Simulation summary

Crystal, Case, Method, Result
gaseous AsMe2(OiPr)⁺, "doublet, cation of: isopropoxydimethylarsine", ωB97X-D3(BJ), Hirshfeld atomic charge of As 0.57 e; least positive Hirshfeld (stockholder) charge on one coordinated methyl group 0.15 e; max. Hirshfeld charge on one Me ligand 0.16 e; total Hirshfeld charge of the OCH(CH₃)₂ fragment 0.11 e; Hirshfeld spin population on the As atom 0.58; min. Hirshfeld spin on one Me ligand 0.10
gaseous AsH2(hmds), name: (bis(trimethylsilyl)amino)arsine, ωB97X-D3(BJ), Hirshfeld atomic charge of As 0.20 e; Hirshfeld charge per terminal H on the central As atom -0.02 e; net Hirshfeld charge on the bis(trimethylsilyl)amide (HMDS) ligand -0.16 e